DFT results

1. the reaction SiH2OH* → SiH2* + OH* on Mo(321): harmonic transition-state theory on rev-vdW-DF2 (remark: this method missed its lab check on barriers) log10 k$_{fwd}$ (s⁻¹) at 200 °C 8.3, log10 k$_{fwd}$ (s⁻¹) at 300 °C 9.1, log10 k$_{fwd}$ (s⁻¹) at 400 °C 9.6, base-10 logarithm of the per-site reverse rate constant in s⁻¹ at 300 °C and unit coverages 3.2
2. PtCl2(CO)2* + SiI3* → PtCl(CO)2* + SiClI3* on the Si-terminated PtSi(011) surface (b < a < c): harmonic transition-state theory on optB88-vdW//rev-vdW-DF2 (remark: the same calculation in rev-vdW-DF2 missed its lab check on barriers; a pose with a barely broken bond is lower; the path may rise further; only an estimate, as no saddle converged) log10(k$_{f}$/s⁻¹) at 200 °C, per site at unit coverages 9.9, log10(k$_{f}$/s⁻¹) at 300 °C, per site at unit coverages 10.5, log10(k$_{f}$/s⁻¹) at 400 °C, per site at unit coverages 10.9
3. the reaction CH3C(C)C(CH2)CH3* → CH3C(C)C(CH)CH3* + H* on Ru(0001): harmonic transition-state theory on rev-vdW-DF2 (remark: this method missed its lab check on barriers) log10 k$_{fwd}$ (s⁻¹) at 200 °C 12.2, log10 k$_{fwd}$ (s⁻¹) at 300 °C 12.4, log10 k$_{fwd}$ (s⁻¹) at 400 °C 12.5, base-10 logarithm of the per-site reverse rate constant in s⁻¹ at 300 °C and unit coverages 6.2
4. reaction Ir(MeCp)(cod)* → Ir(cyclo[CCH2CH2CHCHCH2CH2CH])(MeCp)* + H* on Ir(211), cod: 1,5-cyclooctadiene: harmonic transition-state theory on RPBE//rev-vdW-DF2 log10 k$_{fwd}$ (s⁻¹) at 200 °C 10.1, log10 k$_{fwd}$ (s⁻¹) at 300 °C 10.6, log10 k$_{fwd}$ (s⁻¹) at 400 °C 11.0, base-10 logarithm of the per-site reverse rate constant in s⁻¹ at 300 °C and unit coverages -3.5, log10 γ at 300 °C, γ = reaction probability per gas-surface collision 0.0
5. reaction NH$_{3}$* + F* → NH$_{2}$* + HF* on the Rh(211) surface: harmonic transition-state theory on rev-vdW-DF2 (remark: this method missed its lab check on barriers; a lower minimum lies just before the saddle) log10(k$_{f}$/s⁻¹) at 200 °C, per site at unit coverages 5.3, log10(k$_{f}$/s⁻¹) at 300 °C, per site at unit coverages 6.4, log10(k$_{f}$/s⁻¹) at 400 °C, per site at unit coverages 7.2
6. decomposition SiHI* → SiH* + I* over MnP-structured RhSi (011), Si termination, axes b < a < c: harmonic transition-state theory on rev-vdW-DF2 (remark: this method missed its lab check on barriers) log10 k$_{fwd}$ (s⁻¹) at 200 °C 10.0, log10 k$_{fwd}$ (s⁻¹) at 300 °C 10.5, log10 k$_{fwd}$ (s⁻¹) at 400 °C 10.8, base-10 logarithm of the per-site reverse rate constant in s⁻¹ at 300 °C and unit coverages 10.4
7. loss of one I atom from adsorbed CH$_{3}$I to the surface, forming CH$_{3}$* and I*, on Si-terminated MoSi$_{2}$(112) in the tetragonal phase: harmonic transition-state theory on r2SCAN+rVV10//rev-vdW-DF2 (remark: the same calculation in rev-vdW-DF2 missed its lab check on barriers) log10 k$_{fwd}$ (s⁻¹) at 200 °C 6.3, log10 k$_{fwd}$ (s⁻¹) at 300 °C 7.3, log10 k$_{fwd}$ (s⁻¹) at 400 °C 8.0, base-10 logarithm of the per-site reverse rate constant in s⁻¹ at 300 °C and unit coverages -12.0, log10 γ at 300 °C, γ = reaction probability per gas-surface collision -2.8
8. decomposition of adsorbed Al(CH$_{3}$)BrCl to adsorbed AlBrCl and adsorbed CH$_{3}$ on Al/Sc-terminated Al$_{3}$Sc(111): harmonic transition-state theory on optB88-vdW//rev-vdW-DF2 (remark: the same calculation in rev-vdW-DF2 missed its lab check on barriers) log10 k$_{fwd}$ (s⁻¹) at 200 °C 2.6, log10 k$_{fwd}$ (s⁻¹) at 300 °C 4.2, log10 k$_{fwd}$ (s⁻¹) at 400 °C 5.4, base-10 logarithm of the per-site reverse rate constant in s⁻¹ at 300 °C and unit coverages 7.7, log10 γ at 300 °C, γ = reaction probability per gas-surface collision 0.0